Simulation summary

* wurtzite Al0.75Sc0.25N in which Zn replaces 8.33% of the cations and O replaces 8.33% of the anions, 0 GPa, Al32Sc12Zn4N44O4 quasirandom supercell, single configuration, one polar domain: r²SCAN+rVV10 (remark: this method missed its lab check) piezoelectric strain constant d33 16.8 pm/V, piezoelectric strain constant d31 -6.2 pm/V, piezoelectric strain constant d15 -2.9 pm/V, substrate-clamped piezoelectric response d33,f along c 10.03 pm/V
* polar orthorhombic HfO2 (space group 29) with cation-site Pr at 6.25% and compensating O vacancies on 1.56% of the O sublattice, σ = 0, Hf30Pr2O63 SQS (one configuration), monodomain, direction 1 = longest axis, direction 3 = +P defined from the fluorite structure: DFT-PBEsol (remark: not checked against measurements) piezoelectric strain constant d33 -2.5 pm/V, piezoelectric strain constant d31 -2.6 pm/V, piezoelectric strain constant d32 -2.2 pm/V, piezoelectric strain constant d15 -3.2 pm/V, piezoelectric strain constant d24 7.5 pm/V, substrate-clamped piezoelectric response d33,f along c -4.01 pm/V